First-principles data

## PbS [Cmcm]
vdW-DF2 results
formation enthalpy: -0.84 eV per atom
expt.: PbS (Fm-3m): formation enthalpy = -100.4 kJ/mol (298 K)

## Na2TaNbO6 [R3]
LDA results
computed Eg: 2.63 eV